Relaxed structures from a DFT study of P on Sb's site in Al8SbAs7 (F-43m)

They can include metastable forms and reference structures, such as a clean host or a free molecule. Learned potentials proposed many of the starting structures, and made any amorphous part.

A periodic cell (Al32As28PSb3), relaxed in r2SCAN:
64
Lattice="0 11.485 0 -11.485 0 0 0 0 11.485" pbc="T T T"
As -8.657 2.832 -0.001
As -2.835 2.831 0
As -8.657 8.655 0
Al -10.113 1.377 1.377
Al -4.31 1.431 1.431
Al -1.435 4.304 1.43
Al -10.058 7.18 1.43
Al -7.186 10.055 1.43
Al -1.383 10.108 1.376
Al -7.262 4.228 1.491
Al -4.234 7.256 1.487
As -8.658 -0.001 2.829
As -2.836 0.004 2.831
As -0.005 2.832 2.83
As 0 8.656 2.829
As -5.742 2.869 2.867
As -8.622 5.748 2.867
As -2.871 5.74 2.866
As -5.751 8.618 2.866
Al -7.262 1.491 4.226
Al -10 4.229 4.228
Al -1.493 7.258 4.227
Al -4.234 9.996 4.228
Al -1.436 1.431 4.304
Al -4.314 4.31 4.309
Al -7.18 7.175 4.309
Al -10.058 10.055 4.303
Sb -5.75 0.001 5.741
As -0.004 0.001 5.741
As -8.62 2.869 5.745
As -2.872 2.868 5.738
As -5.745 5.744 5.74
Sb -0.005 5.743 5.742
As -8.622 8.617 5.737
As -2.872 8.617 5.744
Al -10.058 1.431 7.181
Al -7.178 4.311 7.173
Al -4.314 7.174 7.174
Al -1.435 10.053 7.179
Al -4.232 1.488 7.256
Al -1.495 4.227 7.257
Al -10 7.256 7.256
Al -7.262 9.993 7.256
As -5.749 2.869 8.615
As -8.62 5.739 8.615
As -2.872 5.746 8.616
As -5.741 8.617 8.615
As -8.657 0 8.652
As -0.004 2.831 8.652
As -0.006 8.654 8.653
As -2.834 11.482 8.652
Al -4.232 4.227 9.995
Al -7.262 7.258 9.993
Al -7.185 1.431 10.053
Al -1.383 1.375 10.108
Al -10.058 4.302 10.053
Al -1.435 7.179 10.053
Al -10.113 10.106 10.106
Al -4.31 10.053 10.053
As -5.746 0.001 11.483
P -0.002 -0.001 11.482
Sb -5.749 5.741 11.482
As -0.003 5.742 11.483
As -2.835 8.654 11.48

A periodic cell (Al64As56PSb7), relaxed in r2SCAN:
128
Lattice="-11.485 0 11.485 0 11.485 11.485 -11.485 11.485 0" pbc="T T T"
P 0 -0.002 0.001
As -2.831 2.831 0.004
As -8.654 8.653 0.004
As -2.831 0.003 2.832
As -0.004 2.831 2.831
As -11.482 8.653 2.832
As -8.654 11.48 2.832
As -5.736 2.869 2.87
As -8.614 5.748 2.871
As -2.871 5.735 2.871
As -5.749 8.614 2.871
Al -4.311 4.311 4.311
Al -7.174 7.174 4.312
Al -10.053 10.053 4.305
Al -12.918 12.918 4.304
As -8.615 2.87 5.749
As -2.871 2.87 5.736
As -5.743 5.741 5.743
As -14.354 8.614 5.745
As -8.614 8.614 5.736
As -2.871 8.614 5.749
As -11.485 11.485 5.741
As -8.615 14.354 5.745
Al -7.175 4.311 7.175
Al -9.992 7.235 7.235
Al -4.312 7.174 7.174
Al -7.235 9.992 7.235
Al -12.916 10.055 7.173
Al -10.054 12.917 7.173
Al -15.735 12.979 7.235
Al -12.978 15.735 7.235
As -5.75 2.87 8.615
As -14.355 5.743 8.616
As -8.615 5.735 8.615
As -2.871 5.748 8.615
As -17.226 8.614 8.616
As -11.49 8.612 8.613
As -5.736 8.614 8.615
As -14.357 11.479 8.613
As -8.613 11.489 8.613
As -11.48 14.356 8.613
As -5.744 14.354 8.615
As -8.615 17.225 8.616
As -8.654 0.003 8.654
As -11.481 2.831 8.654
As -0.003 8.653 8.654
As -2.832 11.48 8.654
Al -7.235 7.235 9.992
Al -9.99 9.99 9.99
Al -12.98 12.98 9.99
Al -15.735 15.735 9.992
Al -10.052 4.305 10.052
Al -12.916 7.173 10.054
Al -15.797 10.054 10.054
Al -4.305 10.053 10.053
Al -18.666 12.918 10.053
Al -7.173 12.917 10.054
Al -10.054 15.798 10.054
Al -12.918 18.666 10.053
As -8.654 2.83 11.481
As -11.485 5.739 11.485
As -14.357 8.612 11.481
As -8.613 8.612 11.49
As -2.831 8.653 11.482
As -17.23 11.485 11.485
Sb -11.485 11.485 11.485
As -5.741 11.484 11.486
As -14.357 14.356 11.49
As -8.613 14.356 11.481
Sb -17.228 17.227 11.493
As -11.485 17.229 11.485
Al -12.918 4.305 12.918
Al -10.054 7.173 12.916
Al -18.665 10.053 12.918
Al -7.174 10.054 12.916
Al -21.593 12.862 12.862
Al -15.797 12.916 12.916
Al -4.304 12.918 12.918
Al -12.916 15.798 12.916
Al -10.053 18.666 12.918
Al -12.863 21.593 12.863
Al -15.735 7.235 12.979
Al -12.98 9.99 12.98
Al -9.99 12.98 12.981
Al -18.742 15.713 12.976
Al -7.235 15.735 12.978
Al -15.712 18.743 12.976
As -8.615 5.743 14.355
As -11.481 8.612 14.357
As -5.744 8.614 14.355
As -14.357 11.489 14.357
As -8.613 11.479 14.357
As -17.226 14.354 14.355
As -11.49 14.356 14.357
As -14.355 17.225 14.355
Al -12.979 7.235 15.735
Al -15.735 9.992 15.735
Al -18.743 12.976 15.713
Al -7.235 12.979 15.735
Al -21.479 15.713 15.713
Al -9.992 15.735 15.735
Al -12.976 18.743 15.713
Al -15.713 21.479 15.713
Al -10.054 10.054 15.797
Al -12.916 12.916 15.797
Al -15.797 15.797 15.796
Al -18.658 18.659 15.797
As -8.616 8.614 17.226
Sb -17.228 11.492 17.227
As -11.485 11.484 17.23
As -14.355 14.354 17.226
Sb -22.962 17.226 17.228
As -17.227 17.227 17.228
Sb -11.493 17.227 17.228
Sb -17.227 22.961 17.228
Al -12.918 10.053 18.665
Al -10.053 12.918 18.666
Al -15.713 12.976 18.742
Al -12.976 15.713 18.742
Al -18.659 15.797 18.659
Al -21.479 18.742 18.743
Al -15.797 18.659 18.658
Al -18.742 21.479 18.742
Al -15.713 15.713 21.479
Al -18.743 18.743 21.479
Al -12.862 12.862 21.593
Al -21.593 21.593 21.592
Sb -17.228 17.226 22.962

A periodic cell (Al32As28PSb3), relaxed in HSE06:
64
Lattice="0 11.485 0 -11.485 0 0 0 0 11.485" pbc="T T T"
As -2.836 2.832 0.004
As -8.656 8.653 0.002
Al -10.11 1.378 1.379
Al -4.311 1.431 1.431
Al -1.435 4.305 1.43
Al -10.057 7.179 1.431
Al -7.185 10.053 1.43
Al -1.384 10.105 1.379
Al -7.261 4.229 1.49
Al -4.234 7.256 1.49
As -2.836 0.007 2.831
As -0.009 2.832 2.83
As -11.483 8.652 2.832
As -8.656 11.481 2.831
As -5.741 2.87 2.867
As -8.62 5.748 2.868
As -2.872 5.737 2.866
As -5.752 8.618 2.867
Al -7.261 1.491 4.228
Al -9.999 4.228 4.227
Al -1.496 7.256 4.228
Al -4.233 9.994 4.227
Al -1.436 1.431 4.305
Al -4.316 4.311 4.31
Al -7.179 7.174 4.31
Al -10.058 10.053 4.304
Sb -5.745 0 5.741
As -0.003 0 5.741
As -8.62 2.87 5.745
As -2.873 2.869 5.735
As -5.746 5.744 5.74
Sb -0.004 5.742 5.741
As -8.62 8.617 5.736
As -2.872 8.618 5.746
Al -10.058 1.431 7.179
Al -7.177 4.311 7.172
Al -4.315 7.174 7.173
Al -1.436 10.053 7.179
Al -4.233 1.491 7.256
Al -1.497 4.228 7.256
Al -9.999 7.256 7.255
Al -7.261 9.993 7.255
As -5.751 2.869 8.615
As -8.62 5.738 8.614
As -2.873 5.748 8.616
As -5.741 8.616 8.615
As -8.656 0.003 8.65
As 0.001 2.834 8.65
As -0.008 8.653 8.651
As -2.837 11.48 8.65
Al -4.232 4.227 9.994
Al -7.261 7.256 9.993
Al -7.185 1.431 10.053
Al -1.385 1.379 10.104
Al -10.058 4.305 10.053
Al -1.436 7.179 10.052
Al -10.112 10.105 10.106
Al -4.311 10.052 10.052
As -5.746 0 11.483
P -0.005 0.002 11.483
As -8.656 2.833 11.48
Sb -5.745 5.742 11.484
As -0.003 5.744 11.483
As -2.837 8.652 11.478

A periodic cell (Al32As28PSb3), relaxed in DD-RSH-CAM:
64
Lattice="0 11.485 0 -11.485 0 0 0 0 11.485" pbc="T T T"
As -2.835 2.832 0.004
As -8.657 8.654 0.002
Al -10.112 1.376 1.377
Al -4.311 1.432 1.431
Al -1.436 4.305 1.43
Al -10.057 7.179 1.431
Al -7.185 10.053 1.43
Al -1.382 10.107 1.377
Al -7.262 4.228 1.49
Al -4.233 7.257 1.49
As -2.836 0.007 2.83
As -0.009 2.831 2.829
As -11.483 8.652 2.831
As -8.656 11.481 2.83
As -5.741 2.87 2.867
As -8.62 5.748 2.868
As -2.872 5.738 2.866
As -5.752 8.618 2.867
Al -7.262 1.491 4.227
Al -10 4.227 4.226
Al -1.496 7.256 4.227
Al -4.233 9.994 4.227
Al -1.436 1.431 4.305
Al -4.316 4.311 4.31
Al -7.179 7.174 4.31
Al -10.058 10.053 4.304
Sb -5.745 0 5.741
As -0.003 0 5.741
As -8.62 2.87 5.745
As -2.873 2.869 5.735
As -5.746 5.744 5.74
Sb -0.004 5.742 5.741
As -8.62 8.617 5.736
As -2.872 8.618 5.746
Al -10.058 1.431 7.179
Al -7.178 4.311 7.173
Al -4.315 7.173 7.173
Al -1.436 10.053 7.179
Al -4.232 1.491 7.256
Al -1.497 4.227 7.256
Al -9.999 7.257 7.256
Al -7.261 9.993 7.256
As -5.751 2.869 8.615
As -8.62 5.739 8.614
As -2.873 5.748 8.616
As -5.741 8.616 8.615
As -8.657 0.003 8.651
As 0 2.834 8.651
As -0.008 8.654 8.652
As -2.836 11.481 8.651
Al -4.232 4.226 9.994
Al -7.262 7.256 9.994
Al -7.185 1.431 10.053
Al -1.383 1.377 10.106
Al -10.057 4.305 10.053
Al -1.436 7.179 10.052
Al -10.114 10.107 10.108
Al -4.311 10.052 10.052
As -5.746 0.001 11.483
P -0.005 0.002 11.483
As -8.656 2.833 11.48
Sb -5.745 5.742 11.484
As -0.003 5.744 11.483
As -2.836 8.653 11.478
